Computed values

Formula  Symmetry  Case  Functional  Surface energy [J/m²]
RhNbO4  I41md  (110) surface, 11.9 Å film  PET-MAD-S 1.6 (machine-learned potential)  1.30
AgZnGaSe3  Cm  (010) surface, 4.0 Å film  SevenNet-0 (machine-learned potential)  0.18
XA-type Fe2CoSi  -  (110) face, slab thickness = 3.9 Å  DFT (PBEsol)  2.56
Mg2ScSn3  Cmmm  (010) face, slab thickness = 14.3 Å  DFT (PBEsol)  0.56